V4Bi2O9 [Pbam, orthorhombic]
functional: PBE+U
volume per atom: 15 Å^3/atom

WMo3S3Se5 [P3m1, trigonal], +3% (0001) biaxial strain
functional: GFN1-xTB (tight binding)
hole eff. mass (directional harmonic avg.): 1.171 m₀
E(ε) − E(0): 17.65 meV per atom
average in-plane normal stress (+ tensile, − compressive): 4.797 GPa

Hf2TiO6 [P-3m1, trigonal], at the lattice parameters of Hf2ZrO6
functional: r2SCAN+rVV10
conduction-band effective mass: 2.57 m₀

B2TaNbO8 [I-4m2, tetragonal], +2% [110] uniaxial strain
functional: LDA
theoretical band gap: 3.0 eV

Ga5AlN6 [P31m, trigonal], +3% (0001) biaxial strain
functional: LDA
E(ε) − E(0): 26.93 meV per atom
average in-plane normal stress (+ tensile, − compressive): 12.31 GPa

NbTiCSi [P4/mmm, tetragonal]
functional: WC
electronic density of states near the Fermi level (within about 0.2 eV): 0.450 states/eV per atom
average v_F: 4.821 10⁵ m/s

Mg3Zn5SSe7 [Pm, monoclinic], +3% (010) biaxial strain
functional: PBE
conduction-band effective mass: 0.13 m₀

TaAs (tantalum monoarsenide) [P63/mmc, hexagonal]
functional: PBEsol
volume per atom: 17 Å^3/atom